Calculated properties

quartz-type GeO2, (0001) face, 7.6-Å-thick slab
functional: DFT (LDA)
ionization potential: 8.51 eV

BaSiN2 (Cmce), (001) surface, 11.3 Å film
functional: HSE06@PBE
electron affinity: 0.98 eV

FeSi-type RuSi (No. 198)
functional: MACE-MPA-0 (machine-learned potential)
volume: 13.2 Å³ per atom

Bi-I, (10-11) face, 7.4-Å-thick slab
functional: DFT (PBEsol)
mean distance to the nearest neighbour: 3.082 Å
distance between the film's outermost nuclei: 5.418 Å
shortest distance between two atoms: 3.082 Å